First-principles data

Q: What does LAK on r2SCAN geometries give for an O atom (bonded to 1 In, 1 Ga and 2 Zn; 3.50 Å from the defect) at interstitial H (charge +1; as a hydroxyl; nearest metals In at 2.4 Å, In at 2.6 Å, Zn at 2.8 Å, Zn at 2.8 Å and Ga at 2.8 Å) in amorphous InGaZnO4 cooled from the melt at 270 K/ps (remark: such values missed their lab check; a learned potential made the glass)?
A: The C_Q(¹⁷O) is 1.38 MHz.